First-principles data

SnGe11Si2 [Cm] by r2SCANh -> calculated largest energy gap near the Fermi level 0.441 eV, calculated gap between the highest occupied and lowest unoccupied levels 0.441 eV
ordered Sn₀.₂₅Si₀.₂₅Ge₀.₅ [Amm2], neutral interstitial hydrogen atom (Hᵢ), 32-atom cell by HSE06 -> calculated largest energy gap near the Fermi level 0.395 eV, calculated gap between the highest occupied and lowest unoccupied levels 0.000 eV
MnRb₂F₅ [P4/mmm], titanium on the manganese site (Ti(Mn)), 1 in 4 by PBE0 (remark: doubtful) -> calculated largest energy gap near the Fermi level 2.821 eV
BaSi4O9 [P-6c2], W substituting for Si (4-fold site), 1 in 8 by DD-RSH-CAM (remark: doubtful) -> calculated largest energy gap near the Fermi level 5.167 eV